Calculated properties

trisilylamine adsorbed on Si(111), with one CH3 on each top Si atom, coverage 0.87 per nm², intact by r²SCAN+rVV10 => adsorbate charge state from Bader charge analysis (net charge, electron gain negative) 0.00 e, vacuum level shift upon adsorption 0.05 eV
the gas-phase dissociation HBr⁻ (in loosely held pieces) → Br⁻ + H by ωB97M-V//ωB97X-D3(BJ) (remark: not checked against measurements; the ion is at best metastable) => energy change on dissociation at 0 K 0.17 eV
bare TiN(100), O atom (bonded to C, and to Ti of the surface; O-C 1.23 Å, O-surface Ti 2.13 Å) of intact adsorbed tricarbonyl(1,3-cyclohexadiene)ruthenium, coverage 0.86 per nm² by r²SCAN ΔSCF on r²SCAN+rVV10 geometries (remark: not checked against measurements) => core-level O 1s binding-energy shift (relative to O bonded to C in gaseous Ru(chd)(CO)3, after adding the adsorbate-free surface's work function) -4.51 eV, initial-state part of the O 1s shift (relative to O bonded to C in gaseous Ru(chd)(CO)3, after adding the adsorbate-free surface's work function) -1.94 eV, final-state (screening) part of the O 1s shift (relative to O bonded to C in gaseous Ru(chd)(CO)3, after adding the adsorbate-free surface's work function) -2.57 eV
reaction of SiF₃–OSiF₃ (model compound for SiO₂) with HF and the H₃O⁺ ion that cleaves the Si–O linkage in water, associative reaction path, 1 M etchant as a preformed complex, 3 added explicit waters by PBE0-D3(BJ)/SMD//B3LYP-D4 (remark: this method missed its lab check) => Gibbs free energy of association of the separated reactants into the reactant complex at 25 °C 39.3 kJ mol⁻¹, G_rel of the 1st intermediate (adduct, T = 25 °C, referenced to separated reactants) 23.1 kJ mol⁻¹, free energy of the second transition state (formation of the Si–O bond) relative to the isolated reactants at 25 °C 37.2 kJ mol⁻¹, Gibbs free energy of the second intermediate (adduct) relative to the separated reactants at 25 °C 32.0 kJ mol⁻¹, TS3 free energy referenced to the free reactants (H transfer, 25 °C) 46.1 kJ mol⁻¹, relative Gibbs energy of intermediate 3 (adduct, 25 °C, separated reactants = 0) 38.8 kJ mol⁻¹